DFT results

Crystal & Space group & Method & Reciprocal of the direction-averaged inverse hole effective mass [m_0] \\
\hline
Ga$_3$Al$_3$As$_5$Sb & Cm, no. 8 & PBE+D3(BJ) & 0.144 \\